Computed values

Compound & Theory & Remark & Shortest interatomic distance to Ta at the top of the lowest hopping barrier [Å] & Adatom z coordinate at the saddle point of the easiest hop, with the clean surface's topmost atom at z = 0 [Å] & Bader charge at the saddle point of the lowest-barrier hop [e] & Absolute Hirshfeld spin moment of the adatom at the saddle point of the easiest hop [μB] \\
\hline
a single Ru adatom on Ta(110) with Cr in a quarter of its top layer & DFT-PBEsol & the added element's arrangement is assumed & 2.34 & 1.77 & -0.75 & 0.01 \\